Calculated properties

PbInCrCl6 [P312] by r2SCAN+U+rVV10 -> number of 3d electrons per chromium atom in filled states 4.5, centroid of the occupied Cr 3d PDOS (E$_{VBM}$ = 0) -3.01 eV, number of 3p electrons per chlorine atom in filled states 5.4, centroid of the occupied Cl 3p PDOS (E$_{VBM}$ = 0) -2.86 eV
ZnAuF$_5$ [No. 2] by r2SCAN meta-GGA -> number of 3d electrons per zinc atom in filled states 9.9, centroid of the occupied Zn 3d PDOS (E$_{VBM}$ = 0) -3.30 eV, number of 5d electrons per gold atom in filled states 8.6, centroid of the occupied Au 5d PDOS (E$_{VBM}$ = 0) -3.09 eV, number of 2p electrons per fluorine atom in filled states 5.6, centroid of the occupied F 2p PDOS (E$_{VBM}$ = 0) -3.17 eV